DFT results

the gas-phase reaction AlH2(CH3CH(CH3)O) → AlH3 + CH3C(CH3)O by ωB97M(2)//PBE0-D3(BJ) (remark: the same calculation in ωB97M-V missed its lab check on main-group barriers; the saddle lies below the separated products) => activation enthalpy ΔH‡ at 298 K, one step 131.6 kJ mol⁻¹
gas-phase ligand exchange Ru(C2H5)Cp(CO)2 + SiCl4 → RuCpCl(CO)2 + SiCl3CH2CH3 by r²SCAN-D4//ωB97X-D3(BJ) (remark: not checked against measurements; part of the path wasn't followed, so the barrier may be higher) => ΔH‡ (298 K, singlet path, vs. separated reactants) 151.3 kJ mol⁻¹
gas-phase reaction MoCl5 + cyclo[NHSiH2NHSiH2] → Mo(cyclo[NSiH2NHSiH2])Cl4 + HCl, second reactant: a molecular model of a silazane ring of two Si; surface modeled: silicon nitride by ωB97M-V//ωB97X-D3(BJ) (remark: not checked against measurements; a structure keeps a stray imaginary mode) => enthalpy of the doublet transition state relative to the separated reactants at 298 K -9.3 kJ mol⁻¹
vapor-phase ligand metathesis of MoO2Br2 with AlH3 giving MoH(O)2Br and AlH2Br by r²SCAN-D4//ωB97X-D3(BJ) (remark: not checked against measurements; the saddle lies below the separated products) => ΔH‡ (298 K, singlet path, vs. separated reactants) -65.9 kJ mol⁻¹